DFT results

1. an isolated pair of neutral C and Ti atoms, lowest electronic state found, relative to the separate atoms: scalar-relativistic ωB97M-V (remark: not checked against measurements) interaction energy (0.35 Å apart) 843.7 eV, interaction energy (0.4 Å apart) 608.3 eV, interaction energy (0.45 Å apart) 452.8 eV, interaction energy (0.5 Å apart) 342.2 eV, interaction energy (0.6 Å apart) 193.4 eV, interaction energy (0.7 Å apart) 106.6 eV
2. an isolated pair of neutral Ca and Pb atoms, lowest electronic state found, relative to the separate atoms: scalar-relativistic PBE0 (remark: not checked against measurements) interaction energy (0.7 Å apart) 751.4 eV, interaction energy (0.8 Å apart) 458.0 eV, interaction energy (0.9 Å apart) 292.0 eV
3. two-atom system of uncharged Li and Be in free space, lowest electronic state found, relative to the separate atoms: scalar-relativistic MP2 (remark: not checked against measurements) interaction energy (0.6 Å apart) 33.78 eV, interaction energy (0.7 Å apart) 21.90 eV, interaction energy (0.8 Å apart) 15.28 eV, interaction energy (0.9 Å apart) 11.36 eV, interaction energy (1 Å apart) 8.859 eV, interaction energy (1.1 Å apart) 7.120 eV
4. an isolated pair of neutral S and Rh atoms, lowest electronic state found, relative to the separate atoms: scalar-relativistic Hartree-Fock (remark: not checked against measurements) interaction energy (0.6 Å apart) 756.5 eV, interaction energy (0.7 Å apart) 460.3 eV, interaction energy (0.8 Å apart) 285.3 eV, interaction energy (0.9 Å apart) 171.7 eV, interaction energy (1 Å apart) 103.3 eV, interaction energy (1.1 Å apart) 62.98 eV
5. two-atom system of uncharged Ti and Os in free space, lowest electronic state found, relative to the separate atoms: scalar-relativistic PBE0 (remark: not checked against measurements; lacks spin-orbit coupling, which matters here) interaction energy (1 Å apart) 126.3 eV, interaction energy (1.1 Å apart) 73.06 eV, interaction energy (1.2 Å apart) 40.71 eV, interaction energy (1.3 Å apart) 20.95 eV, interaction energy (1.4 Å apart) 9.114 eV, interaction energy (1.5 Å apart) 2.259 eV
6. two-atom system of uncharged B and Au in free space, lowest electronic state found, relative to the separate atoms: scalar-relativistic ωB97M-V (remark: not checked against measurements) interaction energy (0.5 Å apart) 633.0 eV, interaction energy (0.6 Å apart) 361.7 eV, interaction energy (0.7 Å apart) 211.8 eV, interaction energy (0.8 Å apart) 123.1 eV, interaction energy (0.9 Å apart) 72.01 eV, interaction energy (1 Å apart) 42.14 eV
7. two-atom system of uncharged Ni and Pb in free space, lowest electronic state found, relative to the separate atoms: scalar-relativistic ωB97M-V (remark: not checked against measurements; lacks spin-orbit coupling, which matters here) interaction energy (1 Å apart) 192.8 eV, interaction energy (1.1 Å apart) 122.4 eV, interaction energy (1.2 Å apart) 77.45 eV, interaction energy (1.3 Å apart) 49.10 eV, interaction energy (1.4 Å apart) 31.26 eV, interaction energy (1.5 Å apart) 19.66 eV
8. two-atom system of uncharged Mg and Bi in free space, lowest electronic state found, relative to the separate atoms: scalar-relativistic Hartree-Fock (remark: not checked against measurements; lacks spin-orbit coupling, which matters here) interaction energy (1.6 Å apart) 15.23 eV, interaction energy (1.8 Å apart) 8.034 eV, interaction energy (2 Å apart) 4.221 eV, interaction energy (2.2 Å apart) 2.209 eV, interaction energy (2.4 Å apart) 0.908 eV, interaction energy (2.6 Å apart) 0.283 eV
9. two-atom system of uncharged He and N in free space, lowest electronic state found, relative to the separate atoms: scalar-relativistic MP2 (remark: not checked against measurements) interaction energy (0.05 Å apart) 3041.6 eV, interaction energy (0.07 Å apart) 1969.7 eV, interaction energy (0.1 Å apart) 1208.8 eV, interaction energy (0.125 Å apart) 874.6 eV, interaction energy (0.15 Å apart) 661.4 eV, interaction energy (0.2 Å apart) 407.4 eV
10. an isolated pair of neutral Os and Pt atoms, lowest electronic state found, relative to the separate atoms: scalar-relativistic ωB97M-V (remark: not checked against measurements) interaction energy (1 Å apart) 310.9 eV
11. two-atom system of uncharged Ni and Rb in free space, lowest electronic state found, relative to the separate atoms: scalar-relativistic LDA (remark: not checked against measurements) interaction energy (1.2 Å apart) 37.75 eV, interaction energy (1.3 Å apart) 22.45 eV, interaction energy (1.4 Å apart) 12.81 eV, interaction energy (1.5 Å apart) 6.800 eV, interaction energy (1.6 Å apart) 3.121 eV, interaction energy (1.8 Å apart) -0.327 eV
12. two-atom system of uncharged Ti and Sn in free space, lowest electronic state found, relative to the separate atoms: scalar-relativistic ωB97M-V (remark: not checked against measurements) interaction energy (0.25 Å apart) 11222.9 eV, interaction energy (0.3 Å apart) 7271.3 eV, interaction energy (0.35 Å apart) 4898.9 eV, interaction energy (0.4 Å apart) 3432.8 eV, interaction energy (0.45 Å apart) 2486.2 eV, interaction energy (0.5 Å apart) 1853.0 eV